Calculations on C8H12NNaO10 (space group P-1, No. 2) with r2SCAN+rVV10 yield an EFG Vzz (Na) of 0.95 ×10²¹ V/m², an EFG asymmetry parameter η at the Na site of 0.10, a magnitude of CQ(Na) of 2.39 MHz, a max. NQR freq. (Na) of 1.20 MHz, an EFG Vzz (N) of -2.47 ×10²¹ V/m² and an EFG asymmetry parameter η at the N site of 0.26. With r2SCAN, we obtain for Co3Pt12Cu (space group P4/mmm, No. 123) an EFG Vzz (Cu) of 0.17 ×10²¹ V/m², an EFG asymmetry parameter η at the Cu site of 0.00, a magnitude of CQ(Cu) of 0.889 MHz and a max. NQR freq. (Cu) of 0.445 MHz. Calculations on Mg3ZrCo8 (space group P3m1) with r2SCAN yield an EFG Vzz (Zr) of -1.80 ×10²¹ V/m², an EFG asymmetry parameter η at the Zr site of 0.00, a magnitude of CQ(Zr) of 7.68 MHz and a max. NQR freq. (Zr) of 2.30 MHz. Calculations on ordered Ba1.5Sr0.5Sn (space group Ibam, No. 72) with r2SCAN yield an EFG Vzz (Sr) of 1.57 ×10²¹ V/m², an EFG asymmetry parameter η at the Sr site of 0.68, a magnitude of CQ(Sr) of 11.6 MHz, a max. NQR freq. (Sr) of 1.85 MHz, an EFG Vzz (Sn) of 2.79 ×10²¹ V/m² and an EFG asymmetry parameter η at the Sn site of 0.04.